DFT results

TiVO4 (space group No. 6) | HSE | calculated lowest direct bandgap 2.81 eV